gaseous [CuBr]2, name: copper monobromide dimer by ωB97X-D3(BJ) → Hirshfeld charge on each Cu atom 0.30 e, Hirshfeld charge on each Br atom -0.30 e